First-principles data

Crystal & Case & Method & Remark & Result \\
\hline
polar orthorhombic (Pca21) HfO2 with La on 12.5% of the cation sites and F on 6.25% of the anion sites & stress-free, one quasi-random Hf28La4O60F4 cell, uniform polarization reversal through the tetragonal structure & PBEsol & not checked against measurements; the tetragonal structure is distorted & switching barrier 66.2 meV per formula unit; energy of the reversed state relative to the start, with the dopants left in place 39.5 meV per formula unit; spontaneous polarization (half the charge switched along c) 43.6 μC/cm² \\
pair of neutral Nb and Ir atoms in vacuum & lowest electronic state found, relative to the separate atoms & scalar-relativistic CCSD(T) & not checked against measurements; lacks spin-orbit coupling, which matters here & interaction energy (1.8 Å apart) -3.384 eV \\